compound & symmetry & method & density of states within about 0.4 eV of the Fermi level [states/eV per atom] \\
\hline
Sn$_{4}$Ge$_{7}$Si & P3m1, no. 156 & LDA & 0.147 \\
LaZn$_{3}$Si$_{2}$ & P6/mmm, no. 191 & PW91 & 0.410 \\